First-principles data

According to HSE, W substituting for Zr in ZrZn3 (space group P63/mmc) (1 in 6) (remark: doubtful: it includes the strain energy of another functional's geometry) has a ΔE_sub of 2.70 eV.
At the HSE level, Se substituting for C (5-fold site) in rhombohedral Al4C3 (space group R-3m) (1 in 27) shows a ΔE_sub of 3.32 eV.
At the HSE level, substitutional Br on the B site in Nb3B2 (space group P4/mbm) (1 in 12) shows a ΔE_sub of 4.43 eV.
According to r²SCAN, substitutional Co on the Rh site in ScRh2NiB (space group P4/mmm) (1 in 12) has a ΔE_sub of 1.15 eV.
According to GGA-PBEsol, substitutional Cd on the In site in TiAl3-type Pd3In (1 in 8) has a ΔE_sub of 0.78 eV.
At the SevenNet-l3i5 (machine-learned potential) level, substitutional Zr on the Ta site in TaNbNi2Al4 (space group Cm) (1 in 4) shows a ΔE_sub of -0.29 eV.
At the r²SCAN level, substitutional Sb on the Ge site in Pd7InGe2 (space group Fmmm) (1 in 6) shows a ΔE_sub of 0.50 eV.
According to LDA, substitutional Mo on the Ta site (site 2 of 3) in Ta2NbW3 (space group C2/m) (1 in 12) (remark: doubtful: it includes the strain energy of another functional's geometry) has a ΔE_sub of -0.06 eV.
At the SevenNet-0 (machine-learned potential) level, substitutional O on the C site in Ti3TaC (space group C2/m) (1 in 6) shows a ΔE_sub of -3.10 eV.
According to SOGGA, substitutional Fe on the Ni site (site 2 of 3) in Pd3Ni3GeSi5 (space group P4mm) (1 in 12) (remark: doubtful: it includes the strain energy of another functional's geometry) has a ΔE_sub of -0.26 eV.
At the optB88-vdW level, substitutional Si on the B site in NaBC (space group P63/mmc) (1 in 18) (remark: doubtful: it includes the strain energy of another functional's geometry) shows a ΔE_sub of 2.01 eV.
At the PET-OMat-S (machine-learned potential) level, substitutional In on the Tl site in LuTlS2 (space group R-3m) (1 in 7) shows a ΔE_sub of 0.33 eV.
According to r²SCAN, substitutional Bi on the Si site (next to 3 C and 1 Ge) in SnSi3C2Ge2 (space group P3m1) (1 in 12) has a ΔE_sub of 0.42 eV.
According to GGA-PBEsol, substitutional Nb on the Mn site in CuAu-I-type PtMn (1 in 16) has a ΔE_sub of -0.47 eV.
At the r²SCAN level, substitutional Pd on the Co site in L12 TiCo3 (space group Pm-3m) (1 in 24) (remark: doubtful) shows a ΔE_sub of -0.39 eV.
According to SG4, In substituting for Cd (site 2 of 2) in Mg2Cd3S5 (space group R-3m) (1 in 9) has a ΔE_sub of 0.24 eV.
At the GGA-PBEsol level, substitutional Fe on the Rh site in HfZrMoRh (space group F-43m) (1 in 8) shows a ΔE_sub of 1.63 eV.
According to GGA-PBEsol, substitutional Mg on the Li site (site 1 of 2) in wurtz-kesterite Li2ZnGeSe4 (1 in 8) has a ΔE_sub of 0.66 eV.
At the GGA-PBEsol level, substitutional Pb on the Al site in MnAlSi (space group P4/nmm) (1 in 8) shows a ΔE_sub of 1.89 eV.
According to GGA-PBEsol, substitutional Sb on the Hg site in AgHg2TlS4 (space group I-42m) (1 in 8) has a ΔE_sub of 1.00 eV.
At the SOGGA level, substitutional C on the N site in La2PtN2 (space group I4/mmm) (1 in 10) shows a ΔE_sub of 3.02 eV.
According to GGA-PBEsol, Cl substituting for B (site 2 of 2) in beta-MoB2 (space group R-3m) (1 in 16) has a ΔE_sub of 9.01 eV.
According to PET-MAD-S 1.6 (machine-learned potential), substitutional Si on the C site (next to 6 Ti) in HfTiGaC (space group P-3m1) (1 in 8) has a ΔE_sub of 2.91 eV.
At the optPBE-vdW level, substitutional P on the S site (site 2 of 4) in a sheet of Hf4ZrS8Te2 (1 in 24) (remark: doubtful) shows a ΔE_sub of 1.88 eV.